Computed values

r2SCAN+rVV10 with HSE06 band edges run on cubic CuCl(100) covered by orthorhombic Bi₂SiO₅(100) (remark: this method missed its lab check) finished: electron barrier from CuCl into Bi₂SiO₅ = -1.46 eV